Simulation summary

With B2GP-PLYP-D3(BJ)//ωB97X-D3(BJ), we obtain for the gas-phase dissociative electron attachment e⁻ + Si(OMe)3(OCH2CF3) → Si(OMe)2(OCH2CF3) + OCH3⁻ (remark: not checked against measurements) a thermodynamic threshold energy at 0 K of 3.84 eV.
Calculations on the gas-phase EI fragmentation pathway CoOI$_{2}$ + e⁻ → CoI$_{2}$ + O⁺ + 2e⁻ with ωB97M-V//ωB97X-D3(BJ) (remark: not checked against measurements; a ground state's spin is unsure) yield a thermodynamic threshold energy at 0 K of 15.41 eV.
Calculations on the gas-phase EI fragmentation pathway CFClBrI + e⁻ → CClBrI + F⁺ + 2e⁻ with B2GP-PLYP-D3(BJ)//ωB97X-D3(BJ) (remark: this method's mean absolute error is over its lab check's limit) yield a thermodynamic threshold energy at 0 K of 21.65 eV.
Calculations on the gas-phase dissociative ionization e⁻ + ZnMe(OEt) → ZnMe + OEt⁺ (rearranged) + 2 e⁻ with PBE0-D3(BJ)//ωB97X-D3(BJ) (remark: not checked against measurements) yield a thermodynamic threshold energy at 0 K of 9.90 eV.
With ωB97M-V//ωB97X-D3(BJ), we obtain for the gas-phase dissociative electron attachment e⁻ + Si(SiMe3)Cl2 → Si(SiMe3)Cl⁻ + Cl (remark: not checked against measurements) a thermodynamic threshold energy at 0 K of 2.29 eV.
Calculations on the gas-phase EI fragmentation pathway Si(GeH$_{3}$)F$_{3}$ + e⁻ → Si(GeH$_{3}$)F$_{2}$ + F⁺ + 2e⁻ with CCSD(T)//ωB97X-D3(BJ) (remark: not checked against measurements) yield a thermodynamic threshold energy at 0 K of 24.21 eV.
With B2GP-PLYP-D3(BJ)//ωB97X-D3(BJ), we obtain for the gas-phase ion-pair formation e⁻ + Ge(OH)(hfac) → Ge(OH)⁺ + hfac⁻ + e⁻ (hfac: hexafluoroacetylacetonato) (remark: not checked against measurements) a thermodynamic threshold energy at 0 K of 7.07 eV.
With B2GP-PLYP-D3(BJ)//ωB97X-D3(BJ), we obtain for the gas-phase ion-pair formation e⁻ + ScCl2(NHMe) → ScCl2⁻ + NHMe⁺ (rearranged) + e⁻ (remark: not checked against measurements) a thermodynamic threshold energy at 0 K of 8.62 eV.
Calculations on the gas-phase ion-pair formation e⁻ + TiF2Cl2 → TiF2Cl⁺ + Cl⁻ + e⁻ with ωB97M-V//ωB97X-D3(BJ) (remark: not checked against measurements) yield a thermodynamic threshold energy at 0 K of 9.57 eV.
Calculations on the gas-phase electron-impact dissociative ionization e + BH$_{3}$(PH$_{3}$) → BH$_{2}$(PH$_{3}$)⁺ + H + 2e with PBE0-D3(BJ)//ωB97X-D3(BJ) (remark: not checked against measurements) yield a thermodynamic threshold energy at 0 K of 10.59 eV.
Calculations on the gas-phase dissociative ionization e⁻ + Mo(NtBu)H2 → Mo(NtBu)H⁺ + H + 2 e⁻ with CCSD(T)//ωB97X-D3(BJ) (remark: not checked against measurements; some of this molecule's thresholds have a large triples correction) yield a thermodynamic threshold energy at 0 K of 9.27 eV.
Calculations on the gas-phase dissociative electron attachment e⁻ + Ru(allyl)Cl(CO) → RuCl(CO)⁻ + allyl with B2GP-PLYP-D3(BJ)//ωB97X-D3(BJ) (remark: not checked against measurements) yield a thermodynamic threshold energy at 0 K of 0.98 eV.